First-principles data

[PBE+D3(BJ)] monoclinic Al2SbBr [Cm, #8] (remark: without LO-TO splitting): top zone-centre optical mode = 383 1/cm
[PW91] CaF2-type cobalt disilicide, at 12 GPa (remark: without LO-TO splitting): top zone-centre optical mode = 367 1/cm